Computed values

CdCu7S5Se3 (P3m1) | DFT (PBEsol) | ΔH_f: -0.20 eV atom⁻¹
Ti8Ni3Ag (P4/mmm) | DFT (r2SCAN) | ΔH_f: -0.23 eV atom⁻¹
W2GaC (R3m) | DFT (PBEsol) | ΔH_f: 0.02 eV atom⁻¹
Li5IrO4 (C2/m) | WC (remark: doubtful: it includes the strain energy of another functional's geometry) | ΔH_f: -1.55 eV atom⁻¹
Sr2NF (strontium nitride fluoride) (Fd-3m) | DFT (r2SCAN) | ΔH_f: -2.10 eV atom⁻¹
Cd3Hg2Se4Te (R3m) | optB88-vdW (remark: doubtful: it includes the strain energy of another functional's geometry) | ΔH_f: -0.36 eV atom⁻¹
CeTeF (P4/nmm) | DFT (PBEsol) | ΔH_f: -2.46 eV atom⁻¹
In2Ga4AlP7 (R3m) | vdW-DF-cx (remark: doubtful: it includes the strain energy of another functional's geometry) | ΔH_f: -0.33 eV atom⁻¹
Ag2CuAl4 (R-3m) | MACE-MPA-0 (machine-learned potential) | ΔH_f: -0.01 eV atom⁻¹
SnGe4SeTe4 (I4/mmm) | DFT (PBEsol) | ΔH_f: -0.15 eV atom⁻¹
TlCdCrI6 (P312) | rMS-RPBEl (remark: doubtful: it includes the strain energy of another functional's geometry) | ΔH_f: -0.48 eV atom⁻¹
CuPdCo2O4 (P2/m) | SCAN (remark: doubtful: it includes the strain energy of another functional's geometry) | ΔH_f: -1.22 eV atom⁻¹
Cu3Sn4 (P-3m1) | BEEF-vdW (remark: doubtful: it includes the strain energy of another functional's geometry) | ΔH_f: 0.09 eV atom⁻¹
Ba2SrCaTe4 (P2/m) | SCAN | ΔH_f: -1.95 eV atom⁻¹
ZnIn2GeO6 (R3) | hybrid DFT (HSE06) | ΔH_f: -1.64 eV atom⁻¹
YSc2InP (P4/mmm) | SevenNet-0 (machine-learned potential) | ΔH_f: -0.72 eV atom⁻¹
Sr2NiO2Cl2 (I4/mmm), spins ferromagnetic | DFT (PBEsol) | ΔH_f: -2.17 eV atom⁻¹
B1 zinc(II) selenide | DFT-LDA (remark: doubtful: it includes the strain energy of another functional's geometry) | ΔH_f: -0.40 eV atom⁻¹; vs measured: ZnSe (cubic, F-43m): formation enthalpy -168 kJ/mol
W5Ta (P4/mmm) | RPA@r²SCAN | ΔH_f: -0.06 eV atom⁻¹
Mo2Ag2CuAl3 (P4mm) | SCAN (remark: doubtful: it includes the strain energy of another functional's geometry) | ΔH_f: 0.09 eV atom⁻¹
La4CuAg2In (R-3m) | optB88-vdW (remark: doubtful: it includes the strain energy of another functional's geometry) | ΔH_f: -0.28 eV atom⁻¹
Sc5AgSe8 (I-4) | BEEF-vdW | ΔH_f: -1.47 eV atom⁻¹
HgMoIr2 (P4/mmm) | PET-MAD-S 1.6 (machine-learned potential) | ΔH_f: 0.03 eV atom⁻¹
Cu2YMnSe4 (I-42m) | DFT (r2SCAN) | ΔH_f: -0.88 eV atom⁻¹
NiIn2SnO6 (R3) | DFT (r2SCAN) | ΔH_f: -1.67 eV atom⁻¹
MgTaRh2 (P4/mmm) | DFT (r2SCAN) (remark: doubtful: it relaxed to a cell whose proportions differ from the given one's by over 8%) | ΔH_f: -0.60 eV atom⁻¹
Cu2PbAs2 (I-42d) | DFT-LDA | ΔH_f: 0.39 eV atom⁻¹
MnFe3Pt12 (Im-3m) | MACE-MPA-0 (machine-learned potential) (remark: not the ground state) | ΔH_f: -0.25 eV atom⁻¹
CuScTe2 (I-42d) | SevenNet-0 (machine-learned potential) | ΔH_f: -0.67 eV atom⁻¹
SbS2 (C2/m) | r²SCAN+D3(BJ) | ΔH_f: -0.33 eV atom⁻¹
Rb2SrSn2Te4 (C2/m) | DFT (PBEsol) | ΔH_f: -0.86 eV atom⁻¹
NbNi2Pt3Al2 (P3m1) | PET-OMat-S (machine-learned potential) | ΔH_f: -0.59 eV atom⁻¹